According to HSE06 + spin-orbit coupling, conduction electrons in triclinic Zn₃(BO₃)₂ (P1̄) has a S (600 K, doping 1e+18 cm⁻³) of -483 μV K⁻¹, a S (600 K, doping 1e+19 cm⁻³) of -288 μV K⁻¹ and a S (600 K, doping 1e+20 cm⁻³) of -117 μV K⁻¹.

At the HSE06 + spin-orbit coupling level, hole transport in rhombohedral BiMg₂GaO₆ (R3) shows a S (600 K, doping 1e+18 cm⁻³) of 838 μV K⁻¹, a S (600 K, doping 1e+19 cm⁻³) of 640 μV K⁻¹, a S (600 K, doping 1e+20 cm⁻³) of 442 μV K⁻¹ and a S (600 K, doping 1e+21 cm⁻³) of 248 μV K⁻¹.